Fe2Pd (space group Fd-3m), double counting: fixed, kelvin: 600 by r2SCAN+DMFT at 600 K with a fixed double counting → smaller of the magnetic-ion shares of the valence and conduction band edge states in DMFT, taken as 0 when no gap exists or a wide band sets it 0.00 %
alpha-cobalt metal (space group P63/mmc), double counting: fixed, kelvin: 600 by r2SCAN+DMFT at 600 K with a fixed double counting → smaller of the magnetic-ion shares of the valence and conduction band edge states in DMFT, taken as 0 when no gap exists or a wide band sets it 0.00 %
Fe2Co3Ge (space group P-3m1), double counting: fixed, kelvin: 600 by r2SCAN+DMFT at 600 K with a fixed double counting → smaller of the magnetic-ion shares of the valence and conduction band edge states in DMFT, taken as 0 when no gap exists or a wide band sets it 0.00 %
FeCo6Ga5 (space group Cmmm), double counting: fixed, kelvin: 600 by r2SCAN+DMFT at 600 K with a fixed double counting → smaller of the magnetic-ion shares of the valence and conduction band edge states in DMFT, taken as 0 when no gap exists or a wide band sets it 0.00 %
CaCoO3 (space group Cmcm), u: 10.0, double counting: following, kelvin: 600 by r2SCAN+DMFT at 600 K with U = 10 eV → smaller of the magnetic-ion shares of the valence and conduction band edge states in DMFT, taken as 0 when no gap exists or a wide band sets it 0.00 %
VFe3Si2 (space group C2/m), double counting: fixed, kelvin: 600 by r2SCAN+DMFT at 600 K with a fixed double counting → smaller of the magnetic-ion shares of the valence and conduction band edge states in DMFT, taken as 0 when no gap exists or a wide band sets it 0.00 %
Fe5Al6 (space group Immm), double counting: fixed, kelvin: 600 by r2SCAN+DMFT at 600 K with a fixed double counting → smaller of the magnetic-ion shares of the valence and conduction band edge states in DMFT, taken as 0 when no gap exists or a wide band sets it 0.00 %
B2 TiCo (space group Pm-3m), double counting: fixed, kelvin: 600 by r2SCAN+DMFT at 600 K with a fixed double counting → smaller of the magnetic-ion shares of the valence and conduction band edge states in DMFT, taken as 0 when no gap exists or a wide band sets it 0.00 %
MnFe4Si3 (space group Amm2), double counting: fixed, kelvin: 600 by r2SCAN+DMFT at 600 K with a fixed double counting → smaller of the magnetic-ion shares of the valence and conduction band edge states in DMFT, taken as 0 when no gap exists or a wide band sets it 0.00 %
NiVTe2 (space group Pmna), double counting: fixed, kelvin: 600 by r2SCAN+DMFT at 600 K with a fixed double counting → smaller of the magnetic-ion shares of the valence and conduction band edge states in DMFT, taken as 0 when no gap exists or a wide band sets it 0.00 %
L21 Co2NbAl, double counting: fixed, kelvin: 600 by r2SCAN+DMFT at 600 K with a fixed double counting → smaller of the magnetic-ion shares of the valence and conduction band edge states in DMFT, taken as 0 when no gap exists or a wide band sets it 0.00 %
TiFe2Al5 (space group I4/mmm), double counting: fixed, kelvin: 600 by r2SCAN+DMFT at 600 K with a fixed double counting → smaller of the magnetic-ion shares of the valence and conduction band edge states in DMFT, taken as 0 when no gap exists or a wide band sets it 0.00 %
Ni7Ir3 (space group C2/m), double counting: fixed, kelvin: 600 by r2SCAN+DMFT at 600 K with a fixed double counting → smaller of the magnetic-ion shares of the valence and conduction band edge states in DMFT, taken as 0 when no gap exists or a wide band sets it 0.00 %
MnNi4 (space group I4/m), double counting: fixed, kelvin: 600 by r2SCAN+DMFT at 600 K with a fixed double counting → smaller of the magnetic-ion shares of the valence and conduction band edge states in DMFT, taken as 0 when no gap exists or a wide band sets it 0.00 %
Mn3CoSi4 (space group R3), double counting: fixed, kelvin: 600 by r2SCAN+DMFT at 600 K with a fixed double counting → smaller of the magnetic-ion shares of the valence and conduction band edge states in DMFT, taken as 0 when no gap exists or a wide band sets it 0.00 %
monoclinic CuMnO2, double counting: following, kelvin: 600 by r2SCAN+DMFT at 600 K → smaller of the magnetic-ion shares of the valence and conduction band edge states in DMFT, taken as 0 when no gap exists or a wide band sets it 42 %